Calculated properties

Formula  Symmetry  Theory  ρ [g/cm3]  ⟨dNN⟩ [Å]  Unit cell dimension a [Å]  b [Å]  c-axis lattice parameter [Å]  Average of the 6 shortest interatomic distances from the Cd site [Å]
orthorhombic CdCoF₄  #65  PBEsol  5.160  2.055  6.919  6.935  3.318  2.219